Relaxed structures from a DFT study of these cases:
- the reaction Ca* + F* + H(Me2amd)(g) → Ca(Me2amd)* + HF(g) (Me2amd = N,N'-dimethylacetamidinate) at a top Ca atom (originally bonded to 7 F) on CaF2(111)
- the reaction Ca(Me2amd)* + F* → Ca vacancy + CaF(Me2amd)(g) (Me2amd = N,N'-dimethylacetamidinate) at a top Ca atom (originally bonded to 7 F) on CaF2(111)
- the reaction Ca* + 2 F* → Ca vacancy + CaF2(g) at a top Ca atom (originally bonded to 7 F) on CaF2(111)
- the reaction Ca* + 2 F* + H(Me2amd)(g) → Ca vacancy + CaF(Me2amd)(g) + HF(g) (Me2amd = N,N'-dimethylacetamidinate) at a top Ca atom (originally bonded to 7 F) on CaF2(111)
- the etch reaction CaF2(s) + H(Me2amd)(g) → CaF(Me2amd)(g) + HF(g) (Me2amd = N,N'-dimethylacetamidinate) of bulk CaF2 (Fm-3m)
- a top Ca atom (originally bonded to 7 F) carrying 1 Me2amd (the surface has 1 F fewer; Me2amd = N,N'-dimethylacetamidinate) on CaF2(111)

They can include metastable forms and reference structures, such as a clean host or a free molecule. Learned potentials proposed many of the starting structures, and made any amorphous part.

A slab (C4Ca36F71H9N2), relaxed in r2SCAN+rVV10 with the first 24 atoms held:
122
Lattice="13.2681 0 0 6.634 11.4905 0 0 0 27.5" pbc="T T F"
F -0.001 0 6.001
F 6.634 0 6
F 3.317 1.915 6
F 9.951 1.915 6.001
F 6.633 3.83 6
F 13.267 3.83 6.002
F 3.317 5.744 6
F 9.951 5.745 6
F 6.634 7.66 6.001
F 13.268 7.66 6.001
F 9.951 9.575 6.001
F 16.585 9.576 6.001
Ca 2.211 -0.001 6.802
Ca 8.845 0 6.802
Ca 5.528 1.914 6.802
Ca 12.162 1.915 6.802
Ca 2.211 3.83 6.802
Ca 8.845 3.83 6.802
Ca 5.528 5.745 6.802
Ca 12.162 5.745 6.802
Ca 8.845 7.66 6.802
Ca 15.479 7.66 6.802
Ca 5.528 9.575 6.802
Ca 12.162 9.575 6.802
F 11.057 0.001 7.586
F 1.11 1.911 7.589
F 7.742 1.92 7.585
F 4.423 3.831 7.586
F 11.059 3.831 7.583
F 7.738 5.748 7.584
F 14.378 5.74 7.596
F 11.058 7.662 7.598
F 17.685 7.662 7.589
F 7.733 9.576 7.597
F 14.364 9.575 7.603
F 11.061 11.482 7.603
F 5.523 1.911 9.129
F 12.173 1.912 9.127
F 2.222 3.811 9.142
F 8.853 3.844 9.126
F 12.166 5.749 9.134
F 5.52 5.753 9.127
F 8.848 7.665 9.134
F 15.465 7.671 9.136
F 18.774 9.575 9.142
F 8.861 11.484 9.136
F 15.478 11.484 9.129
F 12.158 9.569 9.154
Ca 1.12 1.901 9.92
Ca 7.747 1.928 9.902
Ca 4.422 3.826 9.916
Ca 11.069 3.83 9.903
Ca 14.373 5.747 9.928
Ca 7.734 5.756 9.904
Ca 11.061 7.669 9.942
Ca 17.671 7.666 9.919
Ca 7.744 9.576 9.93
Ca 17.687 11.488 9.916
Ca 14.346 9.574 9.955
Ca 11.068 11.467 9.956
F 6.652 0.032 10.7
F 9.963 1.914 10.68
F 6.627 3.84 10.679
F 13.282 3.821 10.699
F 9.96 5.757 10.704
F 16.576 5.753 10.695
F 13.269 7.645 10.745
F 6.618 7.669 10.698
F 9.938 9.57 10.748
F 16.525 9.582 10.75
F 6.645 11.487 10.695
F 3.352 1.866 10.752
F 11.091 0 12.223
F 1.124 1.896 12.245
F 7.788 2 12.229
F 11.067 3.823 12.215
F 4.405 3.859 12.224
F 7.731 5.749 12.215
F 17.662 7.667 12.243
F 14.387 5.728 12.266
F 11.074 7.693 12.294
F 7.721 9.58 12.268
F 14.216 9.578 12.361
F 11.138 11.357 12.363
Ca 9.994 1.94 13.012
Ca 13.292 3.8 13.024
Ca 6.635 3.882 13.011
Ca 3.314 5.738 13.036
Ca 9.946 5.727 13.004
Ca 6.593 7.668 13.021
Ca 6.63 11.484 13.036
Ca 6.717 0.147 13.052
Ca 3.337 1.894 13.062
Ca 13.257 7.596 13.132
Ca 9.908 9.536 13.143
Ca 16.555 9.583 13.059
F 8.948 0.053 13.768
F 12.18 1.916 13.837
F 5.523 2.032 13.771
F 2.226 3.805 13.848
F 8.863 3.859 13.84
F 12.173 5.656 13.798
F 5.519 5.762 13.834
F 8.754 7.626 13.79
F 18.765 9.576 13.847
F 15.481 7.649 13.859
F 8.835 11.488 13.859
H 10.501 7.127 15.043
N 11.747 8.804 14.96
N 12.904 10.786 15.199
H 7.206 1.147 15.457
C 11.128 7.707 15.71
C 12.365 9.72 15.743
C 6.885 0.293 16.06
H 11.848 7.011 16.157
H 10.46 8.053 16.508
H 14.417 11.418 16.574
H 6.196 0.696 16.811
C 12.418 9.506 17.241
H 12.682 8.477 17.482
H 11.435 9.687 17.685
H 13.129 10.166 17.725

A molecule (C4CaFH9N2), relaxed in r2SCAN+rVV10:
17
C4CaFH9N2
Ca 2.12 0.78 1.433
F 3.701 1.367 2.51
N 0.251 -0.554 1.185
C -0.604 -1.587 1.726
C -0.023 -0.012 -0.005
C -1.211 -0.431 -0.833
N 0.806 0.936 -0.458
C 0.543 1.542 -1.741
H -0.206 -1.904 2.69
H -1.634 -1.249 1.902
H -0.657 -2.482 1.092
H -1.829 0.438 -1.07
H -0.874 -0.84 -1.788
H -1.829 -1.173 -0.338
H -0.416 2.077 -1.779
H 1.323 2.272 -1.957
H 0.539 0.821 -2.569
